Within r2SCAN ΔSCF, an O atom (neighbours Ga at 1.83 Å (which has 4 O), Zn at 1.87 Å (3 O), Ga at 1.87 Å (5 O); 2.49 Å from the defect) at interstitial H (charge -1; as H on metal; nearest metals Ga at 1.6 Å, Zn at 1.9 Å, Ga at 3.0 Å, Ga at 3.3 Å and Ga at 3.6 Å) in amorphous GaZnO_x (Ga/Zn = 2/1) (remark: not checked against measurements; a learned potential made the glass; usually not the lowest form at this charge; includes a lasting rearrangement of the glass; without the cell's charged background, about 0.2 eV higher per unit of positive charge) is found to have a XPS chemical shift ΔEb of the O 1s level relative to its mean in the defect-free film of -0.37 eV.
Within r2SCAN ΔSCF on HSE06 geometries, an O atom (bonded to 1 Si at 1.63 Å and 1 Hf at 1.91 Å with an angle of 163°; 5.1 Å from the defect's centre; at the SiO2/HfO2 interface nearest the channel's lower face) at interstitial H (charge -1; 0.6 Å into the amorphous SiO2 from the SiO2/HfO2 interface nearest the channel's lower face) in a stack of HfO2/SiO2 on a (110)-oriented silicon substrate (remark: atoms' shifts narrowly missed their lab check; one small model of the interface) is found to have an O 1s core-level shift (CLS) referenced to the same atom in the defect-free cell of -0.18 eV.